Within HSE06 on r²SCAN geometries, an O atom (bonded to 2 In and 1 Zn; to 3 In without the defect; 3.31 Å from the defect) at interstitial H (charge -1; as a hydroxyl; nearest metals Ga at 2.5 Å, Zn at 2.7 Å, In at 2.8 Å, In at 3.1 Å and In at 3.1 Å) in a-InGaZnO4 at a low density of 4.75 g/cm³ (remark: such values missed their lab check; a learned potential made the glass; metals trap two of the electrons, and in HSE06 such forms are almost never as stable as charge +1; includes a lasting rearrangement of the glass) is found to have a C_Q(¹⁷O) of 4.35 MHz.